{"formula": "Zn-Al compound Zn₂Al₃", "sg": "P3̄m1, trigonal", "case": "neutral Zn_Al (next to 6 Al and 6 Zn), 35-atom cell", "xc": "r2SCAN", "average outward relaxation of the first-neighbor shell around the defect [Å]": -0.013, "largest displacement magnitude among host-lattice atoms [Å]": 0.014}
{"formula": "Sc4Pt2Zn", "sg": "R-3m", "case": "Mg substituting for Sc (11-fold site), 1 in 16", "xc": "PET-OMAD-S (machine-learned potential)", "substitutional energy [eV]": 0.25}
{"formula": "Fe-Co compound Fe₂Co", "sg": "P6̄m2, hexagonal", "case": "(112̄0) surface, 6.1 Å film", "xc": "HSEsol", "remark": "doubtful", "WF [eV]": 4.00}
{"formula": "γ-H4NBr", "sg": "P4/nmm", "xc": "LDA", "isotropic shear modulus μ (Hill approximation) [GPa]": 13.65, "Young's modulus (Voigt–Reuss–Hill average) [GPa]": 33.80, "elastic constant C11 [GPa]": 43.00, "elastic constant C12 [GPa]": 15.78, "elastic constant C13 [GPa]": 11.89, "elastic constant C33 [GPa]": 31.49}
{"formula": "Ir₂NiO₆ (iridium nickel oxide)", "sg": "P4₂/mnm, tetragonal", "case": "(001) surface, 4.6 Å film", "xc": "r2SCAN", "remark": "doubtful", "DOS within ~0.2 eV of E_F [states/eV per atom]": 0.569, "spin polarisation in the vicinity of the Fermi level [%]": 99.98, "maximum local spin moment [Bohr magnetons]": 1.242}
{"formula": "Rb₂HOBr", "sg": "P2₁/m, monoclinic", "xc": "HSE06", "closest atom–atom distance [Å]": 0.961}
{"formula": "Ag2GeTe3", "sg": "Cmc21", "case": "(010) surface, 3.8 Å film", "xc": "r2SCAN", "E_vac − E_VBM [eV]": 5.21}
{"formula": "Na₄NiPtSe₄ (sodium nickel platinum selenide)", "sg": "Cm, monoclinic", "xc": "PBEsol+U", "calculated band-gap energy [eV]": 0.68}
{"formula": "Pd₃AsSe(100) slab", "sg": "C2/m, monoclinic", "case": "15.3 Å film", "xc": "r²SCAN+rVV10", "WF [eV]": 4.85}
{"formula": "PdNb₂S₆ (palladium niobium sulfide)", "sg": "C2/m, monoclinic", "xc": "HSE06+D3(BJ)", "remark": "doubtful: it includes the strain energy of another functional's geometry", "enthalpy of formation [eV/atom]": -1.04}
{"formula": "Rb₂MgZnF₆ (rubidium magnesium zinc fluoride)", "sg": "P4/mmm, tetragonal", "case": "neutral Vac_Rb, 30-atom cell, from the pure elements", "xc": "HSE06", "remark": "doubtful: it includes the strain energy of another functional's geometry", "E_f [eV]": 7.35}
{"formula": "Sc-Zr-Rh compound ScZr₃Rh₁₂", "sg": "P4/mmm, tetragonal", "xc": "r2SCAN", "DOS within ~0.4 eV of E_F [states/eV per atom]": 0.848}